{"formula": "LaB2", "sg": "Fmmm", "xc": "optB86b-vdW", "DOS near E_F (about ±0.4 eV) [states/eV per atom]": 0.613}
{"formula": "Ge3C", "sg": "P-3m1", "case": "As substituting for Ge (next to 4 Ge), 1 in 24", "xc": "r²SCAN+D3(BJ)", "DOS near E_F (about ±0.4 eV) [states/eV per atom]": 0.165}